Computed values

Calculations on a silicon–silicon defect pair (Si_Hf–Si_Hf) in hafnon (hafnium orthosilicate) (in its lowest form at each charge) with DFT-HSE06 (remark: the supercell may bias an open shell's anisotropy; it may have changed its form; not checked against measurements) yield a defect level E(+1/0) − E_v, (001) biaxial strain of -2% of 0.447 eV.